Task: estimate the r2SCAN meta-GGA result for monoclinic Ho3Pd7Si4 (C2/m).
Answer: shear modulus 59 GPa and Young's modulus 156 GPa

Q: What does r2SCAN+rVV10 give for tetragonal AgCu2GeTe4 (I-42m)?
A: The shear modulus is 16 GPa and the Young's modulus is 44 GPa.

Task: estimate the r2SCAN meta-GGA result for cubic Nb3Zn3N (Fd-3m).
Answer: shear modulus 110 GPa and Young's modulus 275 GPa

Task: estimate the r2SCAN meta-GGA result for orthorhombic SmRhO3 (Pnma).
Answer: shear modulus 74 GPa and Young's modulus 199 GPa